bare W(110) versus amorphous SiO2 with 4.1 OH per nm², initial uptake of tris(dimethylamino)silane after the inhibitor aniline (100 Pa; a layer with a one-molecule gap in each cell wherever it stays), precursor at 10 Pa / transition-state theory on r2SCAN+rVV10 (no better than guessing on published processes) (remark: this method missed its lab check on sticking probabilities; first steps on ideal surfaces, not a film's selectivity; one patch of a glass that a learned potential made; the slab has a lower form; this approach missed its lab check on selectivity; uptake on W(110) is rough) / log10 of the uptake rate ratio of W(110) to SiO$_2$ at 150 °C: 1.7 / log10 of the uptake rate ratio of W(110) to SiO$_2$ at 250 °C: 2.8 / log10 of the uptake rate ratio of W(110) to SiO$_2$ at 350 °C: 3.5